DFT results

At the DFT-r2SCAN level, monoclinic Sn₃In₃Ni₄ (P2/c) (m/n superlattice, m = 2, n = 2) shows a density of 8.662 g/cc, a mean distance to the closest neighbouring atom of 2.621 angstrom, a lattice parameter along the a axis of 5.271 angstrom, a unit cell dimension b of 8.867 angstrom, a lattice parameter c of 7.674 angstrom and a conventional unit-cell parameter β of 90.21 degrees. According to DFT-r2SCAN, monoclinic Ti₆TeS (C2/m) (m/n superlattice, m = 2, n = 2) has a density of 5.540 g/cc, a mean distance to the closest neighbouring atom of 2.571 angstrom, a lattice parameter along the a axis of 9.680 angstrom, a unit cell dimension b of 3.428 angstrom, a lattice parameter c of 16.15 angstrom and a conventional unit-cell parameter β of 90.19 degrees. At the DFT-PBEsol level, orthorhombic Ni₂Co₂PtHf (Imm2) (m/n superlattice, m = 3, n = 3) shows a density of 13.57 g/cc, a mean distance to the closest neighbouring atom of 2.477 angstrom, a lattice parameter along the a axis of 4.693 angstrom, a unit cell dimension b of 4.733 angstrom, a lattice parameter c of 20.12 angstrom and an average distance between Ni and its 6 nearest neighbours of 2.365 angstrom. According to DFT-HSE06, tetragonal PtCs₂H₂ (I4/mmm) has a density of 5.682 g/cc, a mean distance to the closest neighbouring atom of 2.278 angstrom, a lattice parameter along the a axis of 4.505 angstrom, a lattice parameter c of 13.33 angstrom and an average distance between Cs and its 5 nearest neighbours of 3.189 angstrom. According to DFT-r2SCAN, tetragonal V₃Hf (P4/nmm) has a density of 8.898 g/cc, a mean distance to the closest neighbouring atom of 2.647 angstrom, a lattice parameter along the a axis of 3.074 angstrom, a lattice parameter c of 13.08 angstrom and an average distance between Hf and its 13 nearest neighbours of 3.048 angstrom. According to DFT-r2SCAN, orthorhombic Ga₄ScHf (Pmma) (m/n superlattice, m = 2, n = 2) has a density of 8.080 g/cc, an average distance between Sc and its 14 nearest neighbours of 3.015 angstrom and an average distance between Hf and its 14 nearest neighbours of 3.004 angstrom. At the DFT-r2SCAN level, orthorhombic tantalum monoarsenide (Pnma) shows a density of 11.95 g/cc, a mean distance to the closest neighbouring atom of 2.568 angstrom, a lattice parameter along the a axis of 6.254 angstrom, a unit cell dimension b of 3.511 angstrom, a lattice parameter c of 6.478 angstrom and an average distance between Ta and its 8 nearest neighbours of 2.739 angstrom. According to DFT-HSE06, wurtzite-derived Mg₂SbN₃ (Cmc2₁) has a density of 4.374 g/cc, a mean distance to the closest neighbouring atom of 2.002 angstrom, a lattice parameter along the a axis of 10.25 angstrom, a unit cell dimension b of 5.891 angstrom, a lattice parameter c of 5.341 angstrom and an average distance between Mg and its 4 nearest neighbours of 2.099 angstrom. According to DFT-r2SCAN, monoclinic W₂NbTiC₃ (Cm) (m/n superlattice, m = 1, n = 1) has a density of 11.13 g/cc, a mean distance to the closest neighbouring atom of 2.112 angstrom, a lattice parameter along the a axis of 10.19 angstrom, a unit cell dimension b of 3.074 angstrom, a lattice parameter c of 5.291 angstrom and a conventional unit-cell parameter β of 101.4 degrees. At the DFT-r2SCAN level, Rh10SnPb (Cmmm) (1 + 1 superlattice) shows a density of 12.56 g/cc, a mean distance to the closest neighbouring atom of 2.690 angstrom, a lattice parameter along the a axis of 3.894 angstrom, a unit cell dimension b of 11.75 angstrom, a lattice parameter c of 7.826 angstrom and an average distance between Sn and its 12 nearest neighbours of 2.774 angstrom. According to DFT-r2SCAN, orthorhombic Zr₃SiB (Cmcm) has a density of 5.751 g/cc, a mean distance to the closest neighbouring atom of 2.471 angstrom, a lattice parameter along the a axis of 3.638 angstrom, a unit cell dimension b of 10.93 angstrom, a lattice parameter c of 9.075 angstrom and an average distance between B and its 6 nearest neighbours of 2.393 angstrom. At the DFT-PBEsol level, tetragonal PdNiSc₂ (P4/mmm) (m/n superlattice, m = 1, n = 1) shows a density of 6.471 g/cc, a mean distance to the closest neighbouring atom of 2.750 angstrom, a lattice parameter along the a axis of 3.168 angstrom, a lattice parameter c of 6.521 angstrom, an average distance between Pd and its 8 nearest neighbours of 2.814 angstrom and an average distance between Ni and its 8 nearest neighbours of 2.728 angstrom. In the lab, UAsSe (P4/nmm) shows a density of 9.831 g/cm³ (PbFCl type, X-ray diffraction) and a = 3.962, c = 8.422 Å (ZrSiS type). At the DFT-PBEsol level, tetragonal UAsSe (P4/nmm) shows a density of 10.38 g/cc, a mean distance to the closest neighbouring atom of 2.829 angstrom, a lattice parameter along the a axis of 3.918 angstrom, a lattice parameter c of 8.169 angstrom and an average distance between As and its 8 nearest neighbours of 2.881 angstrom. According to DFT-HSE06, orthorhombic magnesium metastannate (Cmcm) has a density of 5.883 g/cc, a mean distance to the closest neighbouring atom of 2.052 angstrom, a lattice parameter along the a axis of 2.993 angstrom, a unit cell dimension b of 9.769 angstrom, a lattice parameter c of 7.376 angstrom and an average distance between Mg and its 8 nearest neighbours of 2.326 angstrom. According to DFT-r2SCAN, Sc3BiSeS (Pmmm) (1 + 1 superlattice) has a density of 5.771 g/cc, a mean distance to the closest neighbouring atom of 2.699 angstrom, a lattice parameter along the a axis of 3.925 angstrom, a unit cell dimension b of 5.645 angstrom, a lattice parameter c of 11.82 angstrom and an average distance between S and its 6 nearest neighbours of 2.731 angstrom. At the DFT-r2SCAN level, Ru3AsP (P-3m1) (2 + 2 superlattice) shows a density of 9.358 g/cc, a mean distance to the closest neighbouring atom of 2.372 angstrom, a lattice parameter along the a axis of 3.874 angstrom, a lattice parameter c of 11.17 angstrom, an average distance between P and its 7 nearest neighbours of 2.421 angstrom and an average distance between As and its 7 nearest neighbours of 2.466 angstrom. According to DFT-r2SCAN, tetragonal GaTi₂Sc₂Ge (P4/nmm) (m/n superlattice, m = 2, n = 2) has a density of 4.827 g/cc, a mean distance to the closest neighbouring atom of 2.775 angstrom, a lattice parameter along the a axis of 3.919 angstrom, a lattice parameter c of 14.69 angstrom, an average distance between Ge and its 9 nearest neighbours of 2.800 angstrom and an average distance between Ga and its 9 nearest neighbours of 2.805 angstrom. According to DFT-r2SCAN, tetragonal Si₂SnGe (P4̄m2) (m/n superlattice, m = 3, n = 3) has a density of 4.254 g/cc, a mean distance to the closest neighbouring atom of 2.493 angstrom, a lattice parameter along the a axis of 4.086 angstrom, a lattice parameter c of 17.36 angstrom, an average distance between Ge and its 4 nearest neighbours of 2.444 angstrom and an average distance between Sn and its 4 nearest neighbours of 2.566 angstrom. At the DFT-HSE06 level, tetragonal Cu₂KRbC₄ (P4̄m2) (m/n superlattice, m = 1, n = 1) shows a density of 2.512 g/cc, a mean distance to the closest neighbouring atom of 1.897 angstrom, a lattice parameter along the a axis of 4.934 angstrom, a lattice parameter c of 8.140 angstrom, an average distance between K and its 8 nearest neighbours of 3.182 angstrom and an average distance between Rb and its 8 nearest neighbours of 3.336 angstrom. According to DFT-r2SCAN, orthorhombic CuPdTi₄ (Cmmm) has a density of 6.372 g/cc, a mean distance to the closest neighbouring atom of 2.737 angstrom, a lattice parameter along the a axis of 4.152 angstrom, a unit cell dimension b of 10.93 angstrom, a lattice parameter c of 4.152 angstrom and an average distance between Ti and its 12 nearest neighbours of 2.828 angstrom. At the DFT-PBEsol level, cubic PtCuCr₆ (Pm3̄) (m/n superlattice, m = 1, n = 1) shows a density of 10.04 g/cc, a mean distance to the closest neighbouring atom of 2.236 angstrom, a lattice parameter along the a axis of 4.552 angstrom, an average distance between Pt and its 12 nearest neighbours of 2.578 angstrom and an average distance between Cu and its 12 nearest neighbours of 2.514 angstrom. At the DFT-r2SCAN level, tetragonal AgCuRu₂Mg₄ (P4/mmm) (m/n superlattice, m = 3, n = 3) shows a density of 6.318 g/cc, a mean distance to the closest neighbouring atom of 2.721 angstrom, a lattice parameter along the a axis of 4.246 angstrom, a lattice parameter c of 20.59 angstrom, an average distance between Cu and its 12 nearest neighbours of 2.801 angstrom and an average distance between Ag and its 12 nearest neighbours of 2.840 angstrom. At the DFT-r2SCAN level, tetragonal AlCu₂Nb (P4/mmm) shows a density of 7.429 g/cc, a mean distance to the closest neighbouring atom of 2.579 angstrom, a lattice parameter along the a axis of 2.837 angstrom, a lattice parameter c of 6.858 angstrom and an average distance between Nb and its 12 nearest neighbours of 2.793 angstrom. At the DFT-r2SCAN level, orthorhombic Ir₂TiHf (Pmma) (m/n superlattice, m = 4, n = 4) shows a density of 15.76 g/cc, a mean distance to the closest neighbouring atom of 2.714 angstrom, a lattice parameter along the a axis of 4.255 angstrom, a unit cell dimension b of 3.584 angstrom, a lattice parameter c of 16.88 angstrom and an average distance between Hf and its 12 nearest neighbours of 2.895 angstrom.